{"compound": "HCHO* dissociation to CH2* + O* on Br/Mo(110) with 6.2 Br atoms/nm²", "system": "1.12 nm² cell", "method": "harmonic transition-state theory on rev-vdW-DF2", "remark": "this method missed its lab check on clean surfaces' barriers", "log10(k1/s⁻¹), forward step, T = 200 °C": 10.2, "log10(k1/s⁻¹), forward step, T = 300 °C": 10.8, "log10(k1/s⁻¹), forward step, T = 400 °C": 11.2, "log10 kb (s⁻¹ per site, unit coverages) at 300 °C": -5.9}
{"compound": "the reaction SiHBr2* → SiHBr* + Br* on W(110)", "method": "harmonic transition-state theory on r²SCAN+rVV10//rev-vdW-DF2", "remark": "the same calculation in rev-vdW-DF2 missed its lab check on barriers", "log10(k1/s⁻¹), forward step, T = 200 °C": 12.2, "log10(k1/s⁻¹), forward step, T = 300 °C": 12.3, "log10(k1/s⁻¹), forward step, T = 400 °C": 12.3, "log10 kb (s⁻¹ per site, unit coverages) at 300 °C": 0.6}
{"compound": "H2* dissociation to 2 H* on Rh(211) pre-covered with 7.5 O atoms/nm²", "system": "1.07 nm² cell", "method": "harmonic transition-state theory on rev-vdW-DF2", "remark": "this method missed its lab check on clean surfaces' barriers", "log10(k1/s⁻¹), forward step, T = 200 °C": 13.0, "log10(k1/s⁻¹), forward step, T = 300 °C": 13.0, "log10(k1/s⁻¹), forward step, T = 400 °C": 13.0, "log10 kb (s⁻¹ per site, unit coverages) at 300 °C": 10.3}
{"compound": "Mo(NH)I3* → Mo(HI)NI2* on the Mo/N-terminated β-Mo2N(001) surface", "method": "harmonic transition-state theory on RPBE//rev-vdW-DF2", "remark": "the program warned about an electronic state; only an estimate, as no saddle converged", "log10(k1/s⁻¹), forward step, T = 200 °C": -8.4, "log10(k1/s⁻¹), forward step, T = 300 °C": -4.3, "log10(k1/s⁻¹), forward step, T = 400 °C": -1.4}
{"compound": "reaction Al(CH3CH(CH2)CH3)3* → Al(CH3CH(CH2)CH3)2* + CH3CH(CH2)CH3* on Al-terminated θ-CuAl2(001) precovered with 1.1 iPr-amd per nm²", "system": "1.83 nm² cell, iPr-amd: N,N'-diisopropylacetamidinate", "method": "harmonic transition-state theory on RPBE//rev-vdW-DF2", "remark": "an adsorbed state may be short-lived; the layer rearranges into a higher form than its reference, and a lower one may exist; the barrier may be far too high, as the top wasn't joined to the reactant; no saddle, as the path falls straight to the products; may be too fast, as any rise to the separated fragments isn't counted; the reactant is unbound in this method, so this means little", "log10(k1/s⁻¹), forward step, T = 200 °C": -4.0, "log10(k1/s⁻¹), forward step, T = 300 °C": -1.4, "log10(k1/s⁻¹), forward step, T = 400 °C": 0.4}
{"compound": "the reaction CH3CH2OH* → CH3CH2O* + H* on Ru(0001) precovered with 2.9 tmm per nm²", "system": "1.02 nm² cell, tmm: trimethylenemethane", "method": "harmonic transition-state theory on RPBE//rev-vdW-DF2", "log10(k1/s⁻¹), forward step, T = 200 °C": -4.0, "log10(k1/s⁻¹), forward step, T = 300 °C": -1.3, "log10(k1/s⁻¹), forward step, T = 400 °C": 0.6, "log10 kb (s⁻¹ per site, unit coverages) at 300 °C": 6.1, "base-10 logarithm of the reaction probability per incident gas molecule at 300 °C, if not blocked by the layer": -17.9}
{"compound": "reaction Al(CH3CH(CH2)CH3)(CH3O)* → Al(CH3CH(CH2)CH3)* + CH3O* on Al-terminated D023-ZrAl3(110)", "method": "harmonic transition-state theory on optB88-vdW//rev-vdW-DF2", "remark": "the same calculation in rev-vdW-DF2 missed its lab check on barriers", "log10(k1/s⁻¹), forward step, T = 200 °C": 5.6, "log10(k1/s⁻¹), forward step, T = 300 °C": 6.8, "log10(k1/s⁻¹), forward step, T = 400 °C": 7.6, "log10 kb (s⁻¹ per site, unit coverages) at 300 °C": 8.9}
{"compound": "reaction Ni(CH2CHCH2)(Cp)* → Ni(CH2CHCH2)* + (Cp)* on Al/Ni-terminated NiAl(110) precovered with 3.0 (Cp) per nm²", "system": "1.64 nm² cell", "method": "harmonic transition-state theory on rev-vdW-DF2", "remark": "this method missed its lab check on clean surfaces' barriers; the barrier may be too high, as the path starts above the reactants' lowest state; DFT didn't follow the whole path; may be too fast, as any rise to the separated fragments isn't counted", "log10(k1/s⁻¹), forward step, T = 200 °C": -10.4, "log10(k1/s⁻¹), forward step, T = 300 °C": -6.4, "log10(k1/s⁻¹), forward step, T = 400 °C": -3.6, "base-10 logarithm of the reaction probability per incident gas molecule at 300 °C, if not blocked by the layer": -19.3}